Crystal  System  Theory  Remark  Result
substitutional nitrogen impurity (N_O) in amorphous InGaZnO₄  at an O site originally bonded to Ga at 1.83 Å, Zn at 1.93 Å, Zn at 1.96 Å, Fermi level at the conduction band minimum, against ½N2 and ½O2  r2SCAN meta-GGA  a learned potential made the glass; not checked against measurements, and a related check on crystals missed; one site in one model  energy of formation for charge state -1 3.82 eV
CH3N(CH2)NH2 adsorbed on Ni(111)  -  optB88-vdW//rev-vdW-DF2  the same calculation in rev-vdW-DF2 missed its lab check  E_form (ref. CH₄(g), NH₃(g), H₂(g)) 2.39 eV
Pt(CH2)(CH3)(CO)2 adsorbed on Si-terminated PtSi(011) (axes b < a < c)  -  optB88-vdW//rev-vdW-DF2  the same calculation in rev-vdW-DF2 missed its lab check  formation energy (reference phases: Pt(s), CH₄(g), H₂O(g), H₂(g)) 4.47 eV
interstitial F in amorphous In-Ga-Zn oxide (In:Ga:Zn = 3:1:1)  at a site where it rests at charge -1 as a fluoride ion, with F bonded to In at 2.16 Å, In at 2.25 Å, In at 2.49 Å, Fermi level at the conduction band minimum, against ½F2  DD-PBE0  a learned potential made the glass; not checked against measurements; one site in one model  energy of formation for charge state -1 -3.43 eV